DFT results

compound & system & theory & remark & adsorption energy before reaction (negative if bound) [eV] & net reaction energy including product desorption, from separated reactants to separated products [eV] & energy of the separated products relative to the separated reactants, at the best site found [eV] & reaction energy ΔE, separated reactants → adsorbed products (before desorption) [eV] & desorption energy of the gas-phase product [eV] \\
\hline
amorphous SiO₂ with an areal OH density of 4.1 groups/nm² & reaction O-H* + SiH3(NSi2H6) → O-SiH2(NSi2H6)* + H2 (first ligand exchange), 1.45 nm² cell & r2SCAN+rVV10 & not checked against measurements; one patch of a glass that a learned potential made & -0.69 & -1.36 & -1.56 & -1.41 & 0.05 \\